Relaxed structures from a DFT study of P on Si's site at the Si core of the Frank partial of vacancy type in SiC (P63mc)

They can include metastable forms and reference structures, such as a clean host or a free molecule. Learned potentials proposed many of the starting structures, and made any amorphous part.

The defect in the dipole's cell (C360PSi359, charge +1), relaxed in r2SCAN:
720
Lattice="15.9459 -19.0004 0.0069 16.0182 19.0004 0.1043 0 0 12.3107" pbc="T T T"
Si 21.264 -10.889 0.045
C 15.936 -9.074 0.031
C 21.255 -8.99 0.055
Si 19.472 -8.437 0.051
Si 24.79 -8.063 0.071
C 14.198 -6.488 0.051
C 19.495 -6.547 0.081
C 24.761 -6.162 0.12
Si 15.982 -5.929 0.069
Si 21.237 -5.858 0.061
C 16.031 -4.059 0.106
C 21.251 -4 0.096
C 10.71 -3.706 0.068
Si 17.791 -3.436 0.111
Si 12.549 -3.335 0.104
C 8.989 2.864 0.12
Si 21.25 3.991 0.148
C 10.689 5.604 0.116
Si 7.116 5.74 0.066
C 16.011 5.931 0.124
C 21.277 5.851 0.107
Si 12.458 6.374 0.12
Si 17.771 6.572 0.116
C 7.125 7.651 0.064
C 12.465 8.256 0.097
C 17.768 8.464 0.091
Si 10.658 8.678 0.086
Si 15.992 9.078 0.091
C 10.655 10.57 0.065
C 17.874 -1.565 0.152
C 12.693 -1.51 0.188
Si 10.982 -0.87 0.237
Si 16.132 -0.934 0.162
Si 21.353 -0.915 0.153
C 16.128 0.93 0.195
Si 14.391 1.551 0.209
Si 19.54 1.551 0.224
C 14.296 3.411 0.164
C 19.495 3.421 0.158
Si 10.735 3.743 0.155
Si 16.034 4.057 0.154
C 11.045 0.919 0.295
C 21.279 0.912 0.305
Si 9.224 1.023 0.399
Si 6.355 0.23 1.222
C 4.492 -0.356 1.343
C 25.26 0.445 1.346
C 7.998 -3.315 1.406
C 2.626 -2.901 1.442
Si 4.457 -2.305 1.416
Si 0.79 0.325 1.423
C 16.782 -16.752 1.468
C 18.617 -14.2 1.519
C 13.232 -14.038 1.499
Si 15.03 -13.488 1.512
Si 20.405 -13.521 1.547
C 15.041 -11.57 1.542
C 9.73 -11.098 1.518
Si 13.284 -10.822 1.536
C 7.944 -8.385 1.501
Si 11.513 -8.145 1.538
C 6.164 -5.672 1.475
Si 7.97 -5.222 1.461
Si 24.22 -1.109 1.54
C 30.892 -0.305 1.535
Si 27.189 0.531 1.478
C 6.349 2.286 1.479
Si 2.664 2.877 1.468
C 20.401 -11.587 1.574
Si 18.605 -10.999 1.561
C 18.599 -9.096 1.581
C 13.266 -8.93 1.554
C 23.923 -8.76 1.601
Si 16.828 -8.458 1.577
Si 22.127 -8.318 1.595
C 16.848 -6.568 1.604
C 22.179 -6.413 1.61
C 11.52 -6.264 1.556
Si 18.609 -5.935 1.614
Si 13.339 -5.831 1.592
P 23.867 -5.699 1.601
C 18.646 -4.064 1.644
C 13.399 -3.982 1.639
C 23.838 -3.945 1.599
Si 20.389 -3.402 1.643
Si 9.817 -3.01 1.61
Si 25.501 -2.982 1.591
C 29.109 -2.931 1.565
C 27.364 2.518 1.561
Si 29.187 3.027 1.574
Si 8.038 3.304 1.632
Si 23.878 3.801 1.577
C 8.029 5.218 1.618
C 23.933 5.646 1.588
Si 25.754 6.005 1.601
Si 9.778 6.092 1.647
Si 20.416 6.51 1.643
C 9.796 7.98 1.629
Si 7.981 8.356 1.606
C 15.122 8.424 1.635
C 20.417 8.392 1.621
Si 23.994 8.726 1.608
Si 13.329 8.94 1.631
Si 18.655 9.078 1.625
C 13.316 10.842 1.608
C 18.64 10.977 1.606
Si 11.512 11.298 1.602
Si 22.202 11.418 1.602
Si 16.858 11.634 1.603
C 11.498 13.215 1.589
C 16.839 13.557 1.582
Si 13.226 14.093 1.58
Si 18.639 14.175 1.575
Si 14.975 16.758 1.553
Si 15.181 -3.417 1.651
C 15.279 -1.553 1.699
C 20.489 -1.546 1.685
Si 13.551 -0.914 1.725
Si 18.728 -0.936 1.695
Si 16.96 1.563 1.733
C 11.681 3.322 1.706
C 16.898 3.439 1.697
C 22.094 3.357 1.691
Si 13.411 3.99 1.698
Si 18.643 4.056 1.692
C 13.372 5.843 1.664
C 18.642 5.931 1.659
Si 15.126 6.536 1.659
C 9.951 -1.179 1.804
C 13.57 0.927 1.758
C 18.699 0.927 1.753
Si 11.83 1.506 1.809
Si 22.168 1.514 1.883
C 8.765 -0.068 2.047
C 7.282 -0.558 2.611
Si 24.481 1.275 2.831
Si 7.18 -2.509 2.9
Si 3.566 0.305 2.916
C 14.04 -16.691 3.003
Si 15.874 -16.097 3.012
C 15.913 -14.172 3.046
Si 12.381 -13.296 3.043
Si 8.846 -7.847 3.04
C 8.833 -5.947 3.018
Si 5.312 -4.946 3.007
C 5.345 -3.002 2.966
C 1.717 -0.324 2.952
C 28.059 -0.271 3.039
C 3.586 2.238 2.998
Si 5.404 2.906 3.026
Si 17.712 -13.557 3.061
C 17.717 -11.637 3.093
C 12.383 -11.383 3.07
Si 15.941 -10.97 3.086
Si 21.263 -10.888 3.12
Si 10.636 -10.567 3.06
C 15.936 -9.074 3.108
C 21.255 -8.99 3.126
C 10.6 -8.676 3.07
Si 14.177 -8.366 3.101
Si 19.472 -8.437 3.124
Si 24.79 -8.064 3.133
C 14.198 -6.488 3.128
C 19.495 -6.547 3.141
C 24.762 -6.162 3.08
Si 15.982 -5.929 3.146
Si 10.661 -5.57 3.095
Si 26.535 -5.253 3.124
C 10.71 -3.706 3.145
C 26.49 -3.335 3.126
Si 28.164 -2.324 3.099
C 23.154 -1.439 3.106
Si 29.963 0.358 3.072
C 24.699 3.09 3.093
Si 26.544 3.326 3.111
C 5.382 4.871 3.079
C 26.601 5.247 3.135
Si 7.116 5.741 3.145
Si 23.075 6.331 3.139
C 7.125 7.652 3.143
C 23.077 8.205 3.145
C 10.655 10.57 3.143
C 21.303 10.848 3.143
C 15.972 10.982 3.146
Si 14.175 11.552 3.142
Si 19.538 11.588 3.141
C 14.145 13.495 3.122
C 19.527 13.508 3.119
Si 15.93 14.189 3.118
C 15.902 16.118 3.095
Si 17.728 16.752 3.083
Si 21.238 -5.858 3.166
C 16.031 -4.059 3.183
C 21.251 -4 3.173
Si 17.791 -3.436 3.19
Si 12.549 -3.335 3.182
Si 22.981 -3.32 3.153
C 17.874 -1.565 3.23
Si 16.132 -0.934 3.24
Si 21.354 -0.915 3.229
C 8.989 2.864 3.198
C 14.296 3.411 3.241
C 19.495 3.42 3.235
Si 10.735 3.743 3.233
Si 21.25 3.991 3.225
Si 16.034 4.057 3.232
C 10.689 5.604 3.195
C 16.011 5.931 3.202
C 21.277 5.851 3.184
Si 12.458 6.374 3.198
Si 17.771 6.572 3.194
C 12.465 8.256 3.175
C 17.768 8.464 3.168
Si 10.658 8.678 3.166
Si 21.321 8.958 3.156
Si 15.992 9.078 3.169
C 12.693 -1.51 3.266
Si 10.982 -0.87 3.314
C 16.128 0.93 3.273
Si 14.391 1.551 3.287
Si 19.541 1.551 3.302
C 11.045 0.919 3.373
C 21.28 0.912 3.383
Si 9.224 1.023 3.477
Si 6.355 0.23 4.3
C 4.491 -0.356 4.421
C 25.256 0.457 4.422
C 16.782 -16.752 4.545
Si 7.97 -5.222 4.539
C 7.998 -3.315 4.483
C 2.626 -2.901 4.52
Si 4.457 -2.305 4.494
Si 0.79 0.325 4.501
Si 2.664 2.877 4.545
C 18.617 -14.2 4.596
C 13.232 -14.038 4.577
Si 15.031 -13.488 4.59
Si 20.405 -13.52 4.624
C 15.041 -11.569 4.62
C 9.73 -11.097 4.595
Si 18.606 -10.997 4.638
Si 13.285 -10.821 4.613
C 13.266 -8.929 4.632
C 7.944 -8.385 4.578
Si 11.513 -8.145 4.616
C 11.52 -6.264 4.634
C 6.164 -5.672 4.553
C 29.106 -2.932 4.642
Si 24.228 -1.104 4.618
C 30.891 -0.306 4.613
Si 27.186 0.533 4.556
C 6.349 2.286 4.556
C 27.365 2.519 4.639
Si 14.973 16.757 4.631
C 20.401 -11.586 4.65
C 18.6 -9.095 4.657
C 23.923 -8.746 4.676
Si 16.829 -8.457 4.654
Si 22.115 -8.311 4.676
C 16.85 -6.568 4.679
C 22.116 -6.44 4.69
Si 18.613 -5.937 4.691
Si 13.339 -5.831 4.669
Si 23.85 -5.711 4.684
C 18.647 -4.065 4.72
C 13.399 -3.982 4.717
C 23.846 -3.897 4.676
Si 15.182 -3.417 4.728
Si 20.391 -3.403 4.725
Si 9.817 -3.01 4.688
Si 25.498 -2.975 4.673
Si 29.187 3.027 4.652
Si 8.038 3.304 4.71
Si 23.878 3.801 4.654
C 8.029 5.217 4.696
C 23.933 5.647 4.665
C 13.372 5.842 4.741
C 18.642 5.932 4.736
Si 25.754 6.005 4.678
Si 9.777 6.093 4.725
Si 15.126 6.536 4.737
Si 20.415 6.51 4.721
C 9.795 7.981 4.707
Si 7.981 8.368 4.684
C 15.122 8.423 4.712
C 20.417 8.392 4.699
Si 23.994 8.726 4.686
Si 13.329 8.94 4.71
Si 18.655 9.078 4.703
C 13.316 10.842 4.685
C 18.64 10.977 4.684
Si 11.509 11.295 4.681
Si 22.202 11.418 4.679
Si 16.858 11.634 4.681
C 11.48 13.212 4.66
C 16.839 13.556 4.66
Si 13.216 14.091 4.655
Si 18.638 14.175 4.653
C 15.279 -1.553 4.777
C 20.491 -1.546 4.763
Si 13.551 -0.915 4.803
Si 18.73 -0.936 4.773
C 13.57 0.927 4.835
C 18.699 0.927 4.831
Si 16.96 1.563 4.811
C 11.681 3.321 4.784
C 16.898 3.439 4.774
C 22.094 3.358 4.768
Si 13.412 3.989 4.775
Si 18.643 4.056 4.77
C 9.951 -1.179 4.882
Si 11.83 1.506 4.887
Si 22.168 1.515 4.962
C 8.765 -0.068 5.124
C 7.282 -0.558 5.688
Si 24.479 1.277 5.909
C 5.345 -3.002 6.044
Si 7.18 -2.509 5.977
C 1.717 -0.324 6.03
Si 3.566 0.305 5.993
C 14.04 -16.691 6.081
Si 15.873 -16.097 6.09
C 15.913 -14.172 6.124
Si 17.712 -13.556 6.139
Si 12.382 -13.296 6.121
C 12.383 -11.383 6.148
Si 10.636 -10.567 6.138
C 10.6 -8.676 6.148
Si 8.846 -7.847 6.117
C 8.833 -5.947 6.096
Si 5.312 -4.946 6.084
C 28.057 -0.27 6.116
Si 29.962 0.358 6.149
C 3.585 2.238 6.076
Si 5.404 2.907 6.104
C 17.717 -11.636 6.17
Si 15.941 -10.969 6.164
Si 21.263 -10.889 6.199
C 15.937 -9.073 6.186
C 21.252 -8.998 6.207
Si 14.178 -8.365 6.178
Si 19.471 -8.437 6.204
Si 24.8 -8.049 6.219
C 14.199 -6.488 6.205
C 19.482 -6.548 6.227
C 24.8 -6.176 6.205
Si 15.983 -5.93 6.223
Si 21.231 -5.866 6.235
Si 10.661 -5.57 6.173
Si 26.52 -5.267 6.212
C 10.71 -3.706 6.223
Si 22.989 -3.318 6.218
C 26.492 -3.34 6.205
Si 28.159 -2.329 6.178
C 23.155 -1.426 6.187
C 24.699 3.093 6.171
Si 26.544 3.327 6.188
C 5.382 4.872 6.157
C 26.601 5.248 6.212
Si 7.117 5.743 6.222
Si 23.075 6.331 6.216
C 7.126 7.654 6.22
C 23.077 8.205 6.223
C 17.768 8.464 6.246
Si 10.661 8.676 6.243
Si 21.321 8.958 6.233
Si 15.992 9.078 6.246
C 10.662 10.56 6.221
C 21.303 10.848 6.221
C 15.972 10.982 6.224
Si 14.174 11.552 6.22
Si 19.537 11.588 6.219
C 14.14 13.494 6.198
C 19.526 13.508 6.197
Si 15.927 14.189 6.194
C 15.9 16.118 6.172
Si 17.727 16.751 6.161
C 16.032 -4.06 6.261
C 21.254 -4.002 6.251
Si 17.793 -3.437 6.267
Si 12.549 -3.335 6.26
C 17.875 -1.565 6.307
C 12.693 -1.51 6.343
Si 16.133 -0.934 6.318
Si 21.358 -0.913 6.308
C 8.989 2.864 6.275
C 14.296 3.41 6.319
C 19.494 3.421 6.313
Si 10.735 3.743 6.31
Si 21.25 3.991 6.303
Si 16.034 4.057 6.31
C 10.689 5.604 6.272
C 16.011 5.93 6.279
C 21.277 5.851 6.262
Si 12.459 6.372 6.275
Si 17.771 6.572 6.271
C 12.468 8.252 6.252
Si 10.982 -0.87 6.392
C 16.128 0.93 6.35
Si 14.391 1.55 6.364
Si 19.54 1.552 6.38
C 11.045 0.919 6.451
C 21.278 0.914 6.461
Si 9.224 1.023 6.555
Si 6.355 0.23 7.377
C 4.491 -0.356 7.499
C 25.258 0.459 7.5
C 16.782 -16.752 7.623
C 6.164 -5.672 7.631
Si 7.97 -5.222 7.617
C 7.998 -3.315 7.561
C 2.625 -2.901 7.598
Si 4.456 -2.305 7.572
Si 0.789 0.325 7.578
Si 27.186 0.533 7.633
C 6.348 2.286 7.634
Si 2.664 2.877 7.623
C 18.617 -14.2 7.674
C 13.233 -14.037 7.655
Si 15.031 -13.488 7.667
Si 20.405 -13.52 7.703
C 15.042 -11.569 7.697
C 20.401 -11.588 7.729
C 9.73 -11.097 7.673
Si 18.606 -10.998 7.717
Si 13.285 -10.821 7.691
C 18.599 -9.097 7.736
C 13.267 -8.929 7.71
Si 16.829 -8.457 7.732
C 7.944 -8.385 7.656
Si 11.514 -8.145 7.694
C 11.521 -6.264 7.712
Si 13.341 -5.831 7.747
Si 25.497 -2.976 7.748
C 29.107 -2.933 7.721
Si 24.229 -1.102 7.694
C 30.891 -0.306 7.691
C 27.365 2.52 7.716
Si 29.188 3.028 7.729
Si 23.878 3.802 7.732
C 23.933 5.647 7.743
C 11.49 13.212 7.744
C 16.836 13.556 7.737
Si 13.215 14.09 7.736
Si 18.637 14.175 7.73
Si 14.972 16.756 7.708
C 23.924 -8.749 7.756
Si 22.117 -8.31 7.751
C 16.845 -6.568 7.76
C 22.119 -6.441 7.766
Si 18.607 -5.937 7.77
Si 23.863 -5.716 7.756
C 18.647 -4.065 7.799
C 13.399 -3.982 7.794
C 23.846 -3.897 7.754
Si 15.182 -3.417 7.806
Si 20.394 -3.404 7.798
Si 9.817 -3.01 7.765
C 20.492 -1.546 7.84
Si 8.038 3.305 7.788
C 22.094 3.359 7.846
Si 18.643 4.056 7.847
C 8.029 5.218 7.774
C 13.373 5.841 7.819
C 18.642 5.932 7.814
Si 25.754 6.005 7.756
Si 9.777 6.093 7.802
Si 15.127 6.536 7.814
Si 20.415 6.51 7.799
C 9.796 7.979 7.784
Si 7.982 8.369 7.761
C 15.123 8.423 7.79
C 20.417 8.392 7.777
Si 23.994 8.726 7.763
Si 13.33 8.939 7.787
Si 18.655 9.078 7.78
C 13.318 10.841 7.763
C 18.64 10.977 7.761
Si 11.511 11.295 7.757
Si 22.202 11.417 7.757
Si 16.857 11.634 7.759
C 15.279 -1.554 7.855
Si 13.551 -0.915 7.88
Si 18.731 -0.936 7.85
C 13.571 0.927 7.913
C 18.698 0.927 7.908
Si 16.96 1.563 7.889
C 11.681 3.321 7.861
C 16.897 3.439 7.852
Si 13.412 3.989 7.853
C 9.951 -1.179 7.96
Si 11.83 1.506 7.964
Si 22.167 1.515 8.039
C 8.765 -0.068 8.202
C 7.282 -0.558 8.766
Si 24.479 1.277 8.986
C 5.345 -3.002 9.121
Si 7.18 -2.509 9.055
C 1.717 -0.324 9.107
Si 3.566 0.305 9.071
C 14.04 -16.691 9.158
Si 15.873 -16.097 9.167
C 15.913 -14.172 9.201
Si 17.712 -13.556 9.217
Si 12.382 -13.296 9.198
C 17.717 -11.636 9.249
C 12.383 -11.383 9.225
Si 15.941 -10.969 9.242
Si 10.636 -10.567 9.215
C 10.6 -8.676 9.226
Si 8.846 -7.847 9.195
C 8.833 -5.947 9.173
Si 5.312 -4.946 9.162
C 28.058 -0.27 9.194
Si 29.962 0.358 9.226
C 3.586 2.238 9.153
Si 5.404 2.907 9.181
C 24.699 3.093 9.25
C 5.382 4.872 9.235
Si 17.727 16.751 9.238
Si 21.263 -10.889 9.276
C 15.937 -9.073 9.264
C 21.252 -8.998 9.285
Si 14.178 -8.365 9.257
Si 19.471 -8.437 9.282
Si 24.8 -8.049 9.296
C 14.198 -6.488 9.284
C 19.482 -6.548 9.306
C 24.8 -6.175 9.305
Si 15.983 -5.93 9.303
Si 21.231 -5.866 9.303
Si 10.661 -5.57 9.25
Si 26.52 -5.267 9.29
C 16.032 -4.06 9.339
C 21.254 -4.002 9.329
C 10.71 -3.706 9.301
Si 17.793 -3.437 9.344
Si 12.549 -3.335 9.337
Si 22.989 -3.318 9.289
C 26.492 -3.339 9.284
Si 28.159 -2.329 9.254
C 23.155 -1.425 9.267
Si 26.544 3.327 9.266
C 26.601 5.248 9.29
C 10.689 5.604 9.35
Si 7.117 5.743 9.299
C 21.277 5.851 9.34
Si 23.075 6.331 9.294
Si 17.771 6.572 9.349
C 7.126 7.654 9.298
C 23.077 8.205 9.301
C 12.468 8.252 9.33
C 17.768 8.464 9.324
Si 10.661 8.676 9.319
Si 21.321 8.958 9.311
Si 15.992 9.078 9.324
C 10.662 10.56 9.298
C 21.303 10.848 9.298
C 15.972 10.982 9.302
Si 14.174 11.552 9.297
Si 19.537 11.588 9.296
C 14.14 13.494 9.279
C 19.526 13.508 9.274
Si 15.927 14.189 9.273
C 15.9 16.118 9.25
C 17.875 -1.565 9.385
C 12.693 -1.51 9.421
Si 16.133 -0.934 9.395
Si 21.358 -0.914 9.385
C 16.128 0.93 9.428
Si 14.391 1.55 9.442
C 8.99 2.864 9.353
C 14.296 3.41 9.397
C 19.494 3.421 9.391
Si 10.735 3.743 9.388
Si 21.25 3.991 9.381
Si 16.034 4.057 9.388
C 16.011 5.93 9.357
Si 12.459 6.372 9.353
Si 10.982 -0.87 9.47
C 11.045 0.919 9.528
C 21.277 0.914 9.538
Si 19.54 1.552 9.457
Si 9.224 1.023 9.632
Si 6.355 0.23 10.455
C 7.998 -3.315 10.638
Si 4.457 -2.305 10.649
C 4.491 -0.356 10.576
C 25.258 0.457 10.578
C 16.782 -16.752 10.7
C 13.232 -14.037 10.732
Si 15.031 -13.488 10.745
C 7.944 -8.385 10.734
C 6.164 -5.672 10.708
Si 7.97 -5.222 10.694
C 2.626 -2.901 10.675
Si 0.79 0.325 10.656
Si 27.187 0.533 10.71
C 6.349 2.286 10.712
Si 2.664 2.877 10.701
C 18.617 -14.2 10.752
Si 20.405 -13.52 10.781
C 15.041 -11.569 10.775
C 20.401 -11.586 10.808
C 9.73 -11.098 10.751
Si 18.606 -10.998 10.795
Si 13.285 -10.821 10.769
C 18.6 -9.095 10.816
C 13.266 -8.929 10.788
C 23.923 -8.746 10.836
Si 16.829 -8.457 10.811
Si 22.115 -8.311 10.826
Si 11.513 -8.145 10.771
C 16.85 -6.568 10.84
C 22.116 -6.44 10.842
C 11.52 -6.264 10.789
Si 18.613 -5.937 10.849
Si 13.339 -5.831 10.825
Si 23.85 -5.711 10.829
C 23.846 -3.897 10.832
Si 9.817 -3.01 10.843
Si 25.498 -2.975 10.822
C 29.106 -2.932 10.799
Si 24.228 -1.103 10.772
C 30.892 -0.306 10.768
C 27.365 2.52 10.794
Si 29.188 3.027 10.806
Si 23.878 3.8 10.81
C 23.933 5.646 10.822
Si 25.754 6.005 10.834
Si 7.981 8.368 10.838
Si 23.994 8.726 10.841
C 13.316 10.842 10.841
C 18.64 10.977 10.839
Si 11.509 11.295 10.833
Si 22.202 11.417 10.834
Si 16.858 11.634 10.836
C 11.48 13.211 10.828
C 16.839 13.556 10.815
Si 13.216 14.091 10.816
Si 18.638 14.175 10.808
Si 14.973 16.757 10.786
C 18.647 -4.065 10.877
C 13.399 -3.982 10.872
Si 15.182 -3.417 10.883
Si 20.391 -3.403 10.872
C 15.279 -1.553 10.932
C 20.491 -1.545 10.918
Si 18.73 -0.936 10.928
Si 8.038 3.304 10.865
C 11.681 3.321 10.939
C 16.898 3.439 10.93
C 22.094 3.357 10.924
Si 13.412 3.989 10.931
Si 18.643 4.056 10.925
C 8.029 5.217 10.851
C 13.372 5.842 10.897
C 18.642 5.932 10.892
Si 9.777 6.093 10.88
Si 15.126 6.536 10.892
Si 20.415 6.51 10.877
C 9.795 7.981 10.861
C 15.122 8.423 10.868
C 20.417 8.392 10.854
Si 13.329 8.94 10.864
Si 18.655 9.078 10.858
C 9.951 -1.179 11.037
Si 13.551 -0.915 10.958
C 13.571 0.927 10.991
C 18.698 0.927 10.986
Si 11.83 1.506 11.042
Si 16.96 1.563 10.966
Si 22.167 1.513 11.115
C 8.765 -0.068 11.28
C 7.282 -0.558 11.844
Si 7.18 -2.509 12.132
Si 3.566 0.306 12.148
Si 24.48 1.273 12.063
C 14.04 -16.691 12.236
Si 15.874 -16.097 12.245
Si 5.312 -4.946 12.239
C 5.345 -3.002 12.199
C 1.717 -0.324 12.185
C 3.586 2.238 12.231
C 15.913 -14.172 12.279
Si 17.712 -13.557 12.294
Si 12.381 -13.297 12.276
C 17.717 -11.637 12.326
C 12.383 -11.383 12.303
Si 15.941 -10.97 12.32
Si 10.636 -10.567 12.293
C 10.6 -8.676 12.303
Si 14.177 -8.366 12.334
Si 8.846 -7.847 12.273
C 8.833 -5.947 12.251
Si 10.661 -5.57 12.328
Si 28.165 -2.324 12.333
C 23.152 -1.438 12.349
C 28.059 -0.27 12.272
Si 29.963 0.358 12.304
Si 5.404 2.906 12.259
C 24.698 3.089 12.329
Si 26.544 3.325 12.343
C 5.382 4.871 12.312
Si 15.93 14.19 12.35
C 15.902 16.118 12.328
Si 17.728 16.752 12.316
Si 26.535 -5.253 12.377
Si 22.98 -3.32 12.354
C 26.491 -3.336 12.362
C 26.601 5.246 12.368
Si 23.075 6.331 12.372
C 23.077 8.205 12.378
Si 21.321 8.958 12.389
C 21.303 10.848 12.376
C 15.972 10.982 12.38
Si 14.175 11.552 12.375
Si 19.538 11.588 12.374
C 14.145 13.495 12.355
C 19.527 13.508 12.351
